Crystal	Case	Functional	Remark	Result
Si(111) with one F bonded to every outermost Si atom	etch step (*Si)3SiF + CF2(g) → (*Si)2SiF-CF2-*Si (CF2 inserting into the Si-Si back bond), simulation cell with a 1.15 nm² cross-section parallel to the surface	transition-state theory on RPBE//r²SCAN+rVV10	r2SCAN+rVV10 missed its lab check on barriers	log10 of the rate per vacant site in s⁻¹ for barrier crossing from the gas phase, 1 Torr and 25 °C -11.1; log10 of the rate per vacant site in s⁻¹ for barrier crossing from the gas phase, 1 Torr and 250 °C -5.9; log10 of the rate per vacant site in s⁻¹ for barrier crossing from the gas phase, 1 Torr and 600 °C -2.9
a-SiO2 with a free-OH surface coverage of 1.4 groups/nm²	etch step (*O)3Si(OH) + HF(g) → (*O)2SiF(OH) + *OH (HF breaking the Si-O back bond), four-coordinate Si site, Si-O = 1.62/1.64/1.64/1.66 Å in the initial state, 1.64 Å bond dissociates, 1.45 nm² periodic cell	transition-state theory on r²SCAN+rVV10	this method missed its lab check on barriers; one patch of a glass that a learned potential made; one site of one small amorphous model; the surface is metastable, as it has a lower form	base-10 logarithm of the reaction rate in s⁻¹ per unoccupied site, starting from the gaseous reactant at 1 Torr and 250 °C -1.9; base-10 logarithm of the reaction rate in s⁻¹ per unoccupied site, starting from the gaseous reactant at 1 Torr and 600 °C -0.3